DFT results

Q: What does r²SCAN+rVV10 give for the reaction Si-CH3 + H2 → Si-H + CH4 of one molecule with one Si-CH3 bond in carbon-doped oxide (SiCOH) with two CH3 for every three Si (amorphous Si27C18O45H54 model) (for one 1.84 Å Si–C bond selected for low product energy, attacked Si coordinated by 3 O and 1 C, leaving C by 3 H and 1 Si, at 107°, 112° and 113° to the breaking bond) (remark: the glass is a bond-switching model)?
A: The change in zero-point energy on forming the prereaction complex from the gas-phase molecule and the empty glass is 0.06 eV and the ΔE_ZPE for the reaction of the free gas with the empty glass, with the by-product removed to the gas phase is 0.16 eV.

Q: What does r²SCAN+rVV10 give for the reaction Zr-O + NH3 → Zr-NH2 + H-O of one molecule with one Zr-O bond in amorphous phase of ZrO2 (one bond chosen for a low-lying TS, d(Zr–O) = 2.03 Å, ∠Zr–O–Zr = 106° and 110° from this bond, 7 O on the attacked Zr, 3 Zr on the leaving O) (remark: a learned potential made the glass; other bonds change too)?
A: The change in zero-point energy on forming the prereaction complex from the gas-phase molecule and the empty glass is 0.15 eV.

Q: What does r²SCAN+rVV10 give for the reaction Ga-O + H2 → Ga-H + H-O of one molecule with one Ga-O bond in amorphous phase of InGaZnO4 (single site chosen for a low-energy product: bond length 1.84 Å, Ga under attack bound to 4 O, departing O bound to 2 Ga and 1 Zn with angles of 89° and 96° to that bond) (remark: a learned potential made the glass)?
A: The change in zero-point energy on forming the prereaction complex from the gas-phase molecule and the empty glass is 0.20 eV.

Task: estimate the r²SCAN+rVV10 result for the reaction Si-Si + HCl → Si-Cl + H-Si of one molecule with one Si-Si bond in a-SiC:H (42 at.% H, Si40C44H60) (one bond selected for low TS energy, r = 2.28 Å, CN(attacked Si) = 2 C + 2 Si, CN(leaving Si) = 3 C + 1 Si, angles to the bond at the leaving atom 103°, 112° and 117°) (remark: the glass is a bond-switching model).
Answer: change in zero-point energy on forming the prereaction complex from the gas-phase molecule and the empty glass 0.05 eV

Q: What does r²SCAN+rVV10 give for the reaction Si-O + HF → Si-F + H-O of one molecule with one Si-O bond in amorphous Zn2SiO4 (at one 1.6 Å bond picked for a low transition state, with the attacked Si bonded to 4 O, and the leaving O to 1 Si and 1 Zn at an angle of 109° to the bond) (remark: a learned potential made the glass; other bonds change too; the molecule is no longer intact at the start)?
A: The change in zero-point energy on forming the prereaction complex from the gas-phase molecule and the empty glass is 0.08 eV.

Task: estimate the r²SCAN+rVV10 result for the reaction P-O + H2O → P-OH + H-O of one molecule with one P-O bond in BPSG with an atomic ratio B:P:Si = 3:2:14 (modeled as Si28B6P4O75) (at a representative 1.56 Å P–O bond, attacked P coordinated by 4 O, leaving O by 1 P and 1 Si, P–O–Si angle 147°) (remark: the glass is a bond-switching model; other bonds change too).
Answer: change in zero-point energy on forming the prereaction complex from the gas-phase molecule and the empty glass 0.13 eV

Task: estimate the r²SCAN+rVV10 result for the reaction Si-O + HCl → Si-Cl + H-O of one molecule with one Si-O bond in amorphous carbon-doped silicon oxide (SiCOH) with a methyl/Si molar ratio of unity (represented by Si22C22O33H66) (one site selected for low final-state energy, d(Si–O) = 1.65 Å, ∠Si–O–Si = 128°, attacked Si with 3 O and 1 C neighbors, leaving O with 2 Si) (remark: the glass is a bond-switching model).
Answer: change in zero-point energy on forming the prereaction complex from the gas-phase molecule and the empty glass 0.06 eV and reaction-energy zero-point correction ΔZPE (free gas and pristine glass as reference) 0.13 eV

Task: estimate the r²SCAN+rVV10 result for the reaction Si-C + HF → Si-F + H-C of one molecule with one Si-C bond in non-crystalline silicon oxycarbide containing 9 atom % C but no H (simulation cell Si42C10O64) (attack at Si with 2 O and 2 C nearest neighbors, breaking a typical 1.89 Å bond to C, which has 4 Si neighbors and bond angles of 84°, 103° and 112° with that bond) (remark: the glass is a bond-switching model).
Answer: change in zero-point energy on forming the prereaction complex from the gas-phase molecule and the empty glass 0.09 eV, ZPE correction to the TS energy (relative to the gas-phase molecule and the empty glass) -0.02 eV and reaction-energy zero-point correction ΔZPE (free gas and pristine glass as reference) 0.12 eV

Task: estimate the r²SCAN+rVV10 result for the reaction Si-N + H2 → Si-H + H-N of one molecule with one Si-N bond in silicon-rich a-SiN:H ([H] = 13 at.%, cell composition Si52N56H16) (at one 1.79 Å bond picked as typical, with the attacked Si bonded to 1 H, 2 N and 1 Si, and the leaving N to 3 Si at angles of 108° and 115° to the bond) (remark: the glass is a bond-switching model).
Answer: change in zero-point energy on forming the prereaction complex from the gas-phase molecule and the empty glass 0.13 eV and reaction-energy zero-point correction ΔZPE (free gas and pristine glass as reference) 0.26 eV

Task: estimate the r²SCAN+rVV10 result for the reaction Al-O + NH3 → Al-NH2 + H-O of one molecule with one Al-O bond in amorphous Zr2Al2O7 (at one 1.83 Å bond picked for a low transition state, with the attacked Al bonded to 5 O, and the leaving O to 2 Al and 1 Zr at angles of 111° and 127° to the bond) (remark: a learned potential made the glass).
Answer: change in zero-point energy on forming the prereaction complex from the gas-phase molecule and the empty glass 0.17 eV

Q: What does r²SCAN+rVV10 give for the reaction B-O + NH3 → B-NH2 + H-O of one molecule with one B-O bond in borosilicate glass with an atomic ratio B:Si = 4:15 (modeled as Si30B8O72) (at a representative 1.36 Å B–O bond, attacked B coordinated by 3 O, leaving O by 1 B and 1 Si, B–O–Si angle 143°) (remark: the glass is a bond-switching model)?
A: The change in zero-point energy on forming the prereaction complex from the gas-phase molecule and the empty glass is 0.15 eV, the ZPE correction to the TS energy (relative to the gas-phase molecule and the empty glass) is -0.01 eV and the reaction-energy zero-point correction ΔZPE (free gas and pristine glass as reference) is 0.11 eV.

Q: What does r²SCAN+rVV10 give for the reaction Si-C + H2S → Si-SH + H-C of one molecule with one Si-C bond in hydrogenated amorphous silicon carbonitride (a-SiCN:H, 39 at.% H, Si36N22C28H54 cell) (at a single typical bond 1.85 Å long, where the attacked Si has 1 Si–H, 1 Si–N and 2 Si–C bonds and the leaving C has 1 C–H and 3 C–Si bonds, the reacting one at 106°, 110° and 116° to the others) (remark: the glass is a bond-switching model)?
A: The change in zero-point energy on forming the prereaction complex from the gas-phase molecule and the empty glass is 0.07 eV and the reaction-energy zero-point correction ΔZPE (free gas and pristine glass as reference) is 0.17 eV.

Q: What does r²SCAN+rVV10 give for the reaction Si-O + HF → Si-F + H-O of one molecule with one Si-O bond in SiOₓ (amorphous, x = 1.75, cell formula Si40O70) (for one 1.65 Å bond between the attacked Si (bound to 3 O, 1 Si) and the leaving O (bound to 2 Si, bond angle 135°), selected for a low-energy transition state) (remark: the glass is a bond-switching model)?
A: The change in zero-point energy on forming the prereaction complex from the gas-phase molecule and the empty glass is 0.07 eV, the ZPE correction to the TS energy (relative to the gas-phase molecule and the empty glass) is -0.01 eV and the reaction-energy zero-point correction ΔZPE (free gas and pristine glass as reference) is 0.10 eV.

Task: estimate the r²SCAN+rVV10 result for the reaction Y-O + H2O → Y-OH + H-O of one molecule with one Y-O bond in amorphous Y2Si2O7 (at one 2.19 Å bond picked as typical, with the attacked Y bonded to 7 O, and the leaving O to 1 Si and 2 Y at angles of 108° and 141° to the bond) (remark: a learned potential made the glass; other bonds change too).
Answer: change in zero-point energy on forming the prereaction complex from the gas-phase molecule and the empty glass 0.11 eV

Q: What does r²SCAN+rVV10 give for the reaction Si-N + H2 → Si-H + H-N of one molecule with one Si-N bond in amorphous phase of Si2N2O (one representative 1.69 Å bond, attacked Si coordinated by 1 O and 3 N, leaving N by 3 Si at 90° and 156° to that bond) (remark: a learned potential made the glass)?
A: The change in zero-point energy on forming the prereaction complex from the gas-phase molecule and the empty glass is 0.14 eV.

Task: estimate the r²SCAN+rVV10 result for the reaction Si-O + H2O → Si-OH + H-O of one molecule with one Si-O bond in amorphous phase of SiO2 (one bond chosen as representative, 1.62 Å long, coordination 4 O at the attacked Si and 2 Si at the leaving O, angle at that O 128°) (remark: a learned potential made the glass).
Answer: change in zero-point energy on forming the prereaction complex from the gas-phase molecule and the empty glass 0.08 eV, ZPE correction to the TS energy (relative to the gas-phase molecule and the empty glass) -0.01 eV and reaction-energy zero-point correction ΔZPE (free gas and pristine glass as reference) 0.09 eV

Task: estimate the r²SCAN+rVV10 result for the reaction Si-H + HF → Si-F + H2 of one molecule with one Si-H bond in a-SiN:H ([H] = 20 at.%, cell composition Si44N62H26) (local geometry of one 1.48 Å bond selected for an energetically low transition state: target Si 1.48 Å from its H and 1.69, 1.72 and 1.78 Å from its three N, outgoing H linked to 1 Si) (remark: the glass is a bond-switching model).
Answer: change in zero-point energy on forming the prereaction complex from the gas-phase molecule and the empty glass 0.05 eV and ΔE_ZPE for the reaction of the free gas with the empty glass, with the by-product removed to the gas phase -0.14 eV

Task: estimate the r²SCAN+rVV10 result for the reaction Si-CH3 + HCl → Si-Cl + CH4 of one molecule with one Si-CH3 bond in Si30C10O55H30 supercell representing OSG (SiCOH) with 1 terminal methyl per 3 Si (scission of a representative 1.83 Å bond, with 3 O and 1 C around the attacked silicon and 3 H and 1 Si around the leaving carbon, whose other bonds lie 110°, 110° and 112° from it) (remark: the glass is a bond-switching model).
Answer: change in zero-point energy on forming the prereaction complex from the gas-phase molecule and the empty glass 0.07 eV, ZPE correction to the TS energy (relative to the gas-phase molecule and the empty glass) 0.04 eV and ΔE_ZPE for the reaction of the free gas with the empty glass, with the by-product removed to the gas phase 0.08 eV

Q: What does r²SCAN+rVV10 give for the reaction Al-O + H2O → Al-OH + H-O of one molecule with one Al-O bond in amorphous phase of MgAl2O4 (one bond chosen for a low-lying TS, d(Al–O) = 1.83 Å, ∠Al–O–Al = 112° and 131° from this bond, 4 O on the attacked Al, 3 Al on the leaving O) (remark: a learned potential made the glass; other bonds change too; includes a lasting rearrangement of the glass)?
A: The change in zero-point energy on forming the prereaction complex from the gas-phase molecule and the empty glass is 0.11 eV, the ZPE correction to the TS energy (relative to the gas-phase molecule and the empty glass) is 0.05 eV and the reaction-energy zero-point correction ΔZPE (free gas and pristine glass as reference) is 0.14 eV.

Task: estimate the r²SCAN+rVV10 result for the reaction Hf-O + H2 → Hf-H + H-O of one molecule with one Hf-O bond in amorphous phase of HfO2 (one bond chosen for a low-lying TS, d(Hf–O) = 2.35 Å, ∠Hf–O–Hf = 101° and 139° from this bond, 6 O on the attacked Hf, 3 Hf on the leaving O) (remark: a learned potential made the glass).
Answer: change in zero-point energy on forming the prereaction complex from the gas-phase molecule and the empty glass 0.17 eV and ZPE correction to the TS energy (relative to the gas-phase molecule and the empty glass) 0.09 eV

Q: What does r²SCAN+rVV10 give for the reaction Ta-O + NH3 → Ta-NH2 + H-O of one molecule with one Ta-O bond in amorphous phase of Ta2O5 (for one representative 2.13 Å Ta–O bond, attacked Ta coordinated by 6 O, leaving O by 3 Ta, at 98° and 147° to the breaking bond) (remark: a learned potential made the glass)?
A: The change in zero-point energy on forming the prereaction complex from the gas-phase molecule and the empty glass is 0.16 eV.

Q: What does r²SCAN+rVV10 give for the reaction Si-C + H2O → Si-OH + H-C of one molecule with one Si-C bond in Si32C16O48H32 supercell representing OSG (SiCOH) with one CH2 bridge per three oxygen bridges (for one 1.87 Å Si–C bond selected for low product energy, attacked Si coordinated by 2 O and 2 C, leaving C by 2 H and 2 Si, at 107°, 111° and 116° to the breaking bond) (remark: the glass is a bond-switching model)?
A: The change in zero-point energy on forming the prereaction complex from the gas-phase molecule and the empty glass is 0.07 eV, the ZPE correction to the TS energy (relative to the gas-phase molecule and the empty glass) is -0.05 eV and the reaction-energy zero-point correction ΔZPE (free gas and pristine glass as reference) is 0.12 eV.

Task: estimate the r²SCAN+rVV10 result for the reaction B-N + H2O → B-OH + H-N of one molecule with one B-N bond in amorphous SiBCN with 8% H (modelled as Si28B24N54C8H10) (at one 1.51 Å bond picked as typical, with the attacked B bonded to 2 N and 1 C, and the leaving N to 1 B and 2 Si at angles of 124° and 140° to the bond) (remark: the glass is a bond-switching model; this glass's gap and easiest reactions may be those of defects).
Answer: change in zero-point energy on forming the prereaction complex from the gas-phase molecule and the empty glass 0.11 eV, ZPE correction to the TS energy (relative to the gas-phase molecule and the empty glass) 0.00 eV and reaction-energy zero-point correction ΔZPE (free gas and pristine glass as reference) 0.14 eV

Task: estimate the r²SCAN+rVV10 result for the reaction Ga-O + H2O → Ga-OH + H-O of one molecule with one Ga-O bond in amorphous phase of Ga2O3 (for one representative 1.82 Å Ga–O bond, attacked Ga coordinated by 4 O, leaving O by 3 Ga, at 119° and 133° to the breaking bond) (remark: a learned potential made the glass; other bonds change too).
Answer: change in zero-point energy on forming the prereaction complex from the gas-phase molecule and the empty glass 0.12 eV